DFT results

zinc-blende AlN, at 6 gigapascals by DFT-PBEsol (remark: doubtful) -> orientationally averaged effective hole mass (harmonic average) 0.654 m₀
Zn₄Li₁₀O₉ [P4₂/nmc], +1.5% (001) biaxial strain by DFT-PBEsol -> orientationally averaged effective hole mass (harmonic average) 1.665 m₀, strain energy 2.433 meV/atom, mean in-plane stress σ∥ (positive = tensile) 2.724 GPa
Ga3Al2As5 [I-4m2], +3% uniaxial strain along [100] by TPSS -> orientationally averaged effective hole mass (harmonic average) 0.138 m₀, strain energy 6.589 meV/atom, uniaxial stress (tension positive) 2.996 GPa
InSe, ultrathin sheet by GLLB-SC -> orientationally averaged effective hole mass (harmonic average) 4.047 m₀
NaBrF₆ [R-3m] by DFT (r2SCAN) -> orientationally averaged effective hole mass (harmonic average) 3.808 m₀
alpha-Si3N4 [P31c], +5.4% shear strain between [0001] and [11-20] by GLLB-SC (remark: doubtful) -> orientationally averaged effective hole mass (harmonic average) 1.484 m₀
GaInMgTe₄ [I-4] by mTASK -> orientationally averaged effective hole mass (harmonic average) 0.322 m₀
MgLi₂Cl₂Br₂ [Cmmm] by vdW-DF2 (remark: doubtful) -> orientationally averaged effective hole mass (harmonic average) 1.213 m₀
SnSiO₄ [R3m] by DFT-PBEsol -> orientationally averaged effective hole mass (harmonic average) 3.123 m₀
Na₃ClBr₂ [P-3m1] by DFT (LDA) -> orientationally averaged effective hole mass (harmonic average) 0.986 m₀, GH 15.34 GPa, Hill Young's modulus EH 38.93 GPa, C11 47.33 GPa, C12 16.12 GPa
Cd₅Se₄Te [R3m] by DFT (r2SCAN) -> orientationally averaged effective hole mass (harmonic average) 0.276 m₀
SiS₂ [I4/mcm], using the SiSe₂ cell parameters by PBEsol+D3(BJ) (remark: doubtful: it relaxed to a cell whose proportions differ from the given one's by over 8%) -> orientationally averaged effective hole mass (harmonic average) 1.565 m₀
PtSnSSe₃ [Cm] by LMBJ -> orientationally averaged effective hole mass (harmonic average) 0.540 m₀
AlInS₂Se [Cmc2₁], -1.5% (010) biaxial strain by rev-vdW-DF2 (remark: doubtful) -> orientationally averaged effective hole mass (harmonic average) 0.805 m₀
Al₂GeS [I-42d], at 2 gigapascals by optB88-vdW -> orientationally averaged effective hole mass (harmonic average) 0.555 m₀
FeNaRb₂Br₆ [Fm-3m] by M06-SX (remark: not the ground state; doubtful) -> orientationally averaged effective hole mass (harmonic average) 1.115 m₀